* amorphous SiO2 with 4.1 Si-CH3 groups/nm², Si atom (in a molecule with no bond to the surface; bonded to 4 O) of intact adsorbed Si(OEt)4, areal coverage of 0.69 per square nanometer: r²SCAN+rVV10 (remark: one small patch, and a learned potential made the glass) min. Si-O bond distance 1.62 Å, maximum Si–O bond length 1.63 Å, height above the topmost non-hydrogen atom of the adsorbate-free surface 1.4 Å